Computed values

IrPt7 (Fm-3m), neutral iridium vacancy, 32-atom cell / r²SCAN / density of states within about 0.4 eV of the Fermi level 1.488 states/eV per atom